Al₂CO (R3̄m); HSE06, on the structure from r2SCAN, of the electrons alone, at long wavelengths; HSE06 birefringence: 0.008; HSE06 refractive index: 2.306; vs lab value: Al2CO (hexagonal, P63mc): refractive index 2.16 (at 589 nm, along c)